DFT results

Bi2V3Sc3 in Amm2; LAK (remark: doubtful); N(E) within ~0.2 eV of EF 1.033 states/eV per atom
LiB in P6_3/mmc, applied [0001]–[1-100] shear of +4.5%; RPBE; N(E) within ~0.2 eV of EF 0.150 states/eV per atom; avg. Fermi velocity vF 5.644 10⁵ m/s; energy difference ΔE with respect to the unstrained lattice 0.593 meV atom⁻¹; shear stress 0.371 GPa
TiZrN2 in Pmmn; r2SCAN meta-GGA; N(E) within ~0.2 eV of EF 0.322 states/eV per atom
GaIn2BaNaP4 in P-42m, -4.5% strain along [001], no Poisson relaxation; PBEsol+D3(BJ) (remark: doubtful); N(E) within ~0.2 eV of EF 0.047 states/eV per atom
AgW6 in Fmmm, (100) in-plane biaxial strain of +0.8%; DFT (PBEsol); N(E) within ~0.2 eV of EF 0.527 states/eV per atom; half-trace of the in-plane stress tensor (compression negative) 3.307 GPa
In2NiTa in I4/mmm; DFT (PBE); N(E) within ~0.2 eV of EF 1.352 states/eV per atom; avg. Fermi velocity vF 2.034 10⁵ m/s
MoZr2N3 in P-3m1; DFT (PBEsol); N(E) within ~0.2 eV of EF 0.510 states/eV per atom
body-centered cubic V, P = 7.5 GPa; DFT (PBEsol); N(E) within ~0.2 eV of EF 1.647 states/eV per atom; avg. Fermi velocity vF 4.258 10⁵ m/s; melting temperature 2426 K [measured: V (bcc, Im-3m) at ambient pressure: melting point 1900 °C]
GeSnSe4 in P-3m1; DFT-LDA (remark: doubtful); N(E) within ~0.2 eV of EF 0.233 states/eV per atom
Co2Cu in C2/m; DFT (PBE); N(E) within ~0.2 eV of EF 0.879 states/eV per atom; spin polarization around the Fermi energy -63.41 %; highest spin magnetic moment among all atomic sites 1.615 μ_B
CSn2 in Imma; DFT (PBEsol) (remark: doubtful); N(E) within ~0.2 eV of EF 0.402 states/eV per atom
SnGe in Fmmm, applied [100]–[010] shear of +2.4%; DFT (PBE); N(E) within ~0.2 eV of EF 0.407 states/eV per atom; avg. Fermi velocity vF 8.712 10⁵ m/s; energy difference ΔE with respect to the unstrained lattice 1.409 meV atom⁻¹; shear stress 0.688 GPa
Si2CGe in R3m, (0001) in-plane biaxial strain of +3%; RPBE; N(E) within ~0.2 eV of EF 0.058 states/eV per atom
W2Nb2CN in P4mm; DFT (PBEsol); N(E) within ~0.2 eV of EF 0.357 states/eV per atom; free-carrier plasma energy averaged over all directions 4.972 eV; basal-plane Drude plasma energy ħω_p 5.495 eV; unscreened plasma frequency along c 3.711 eV; directionally averaged resistivity–mean free path product 12.51 10⁻¹⁶ Ω m²; in-plane ρλ product 10.46 10⁻¹⁶ Ω m²
Al6NbCo in C2/m; DFT-LDA; N(E) within ~0.2 eV of EF 0.437 states/eV per atom
Zn2Au in I4/mmm, uniaxial [110] strain of +0.75%; revPBE; N(E) within ~0.2 eV of EF 0.261 states/eV per atom; avg. Fermi velocity vF 12.00 10⁵ m/s